First-principles data

1. Ba2Cd(BO3)2 (C2/m), (20-1) surface, ending in O over B, from the bulk band edges: r2SCAN E_vac − E_VBM 5.6 eV